With r2SCAN, we obtain for BaCu2O2 [#141] an energy of the cheapest swap of two unlike atoms of 1.88 eV.
With r2SCAN, we obtain for Ge2NiY [#63] a volume of 17.6 Å³ per atom.
With r2SCAN+rVV10, we obtain for Cl4SbTl [#14] a formation energy of -1.14 eV per atom.
With r2SCAN, we obtain for Ga2Mn [#2] a formation energy of -0.10 eV per atom.
Calculations on N5ThY4 [#87] with r2SCAN yield an elongation of the equilibrium shape of 1, a flatness of the equilibrium shape of 1, a mean surface energy of the equilibrium shape of 1.128 J/m², a formation energy of a 5 nm particle of -1.758 eV per atom and a sphericity of the equilibrium shape of 0.81.
Calculations on a dilute As solute in HfVB4 [P6/mmm] with r2SCAN yield a heat of solution of As of 3.91 eV and a change of volume by one atom of As of 2.6 Å³.
Calculations on a (0001)-oriented surface of Bi2GeTe4 [#166] with DD-RSH-CAM, as a correction to r2SCAN+rVV10 yield an ionisation energy by DD-RSH-CAM of 4.69 eV and an electron affinity by DD-RSH-CAM of 4.09 eV.
Calculations on Ag8Ga7O16Sc [#12] with r2SCANh yield a calculated band gap of 2.05 eV.
With r2SCAN, we obtain for N5Ti4 [#87] a shear modulus of 168 GPa and a Young's modulus of 408 GPa.
With HSE06, we obtain for GeSiS4 [P21/c] a calculated band gap of 3.69 eV.
With r2SCAN+U, we obtain for rutile (O2Ti) a bulk modulus of 235 GPa. When O2Ti (P42/mnm) is measured, the bulk modulus is 210 GPa (rutile, 298 K).
With DD-RSH-CAM with spin-orbit coupling, we obtain for AgAlCd2O4 [#31] a calculated excess of the least direct gap over the band gap by DD-RSH-CAM of 0.29 eV.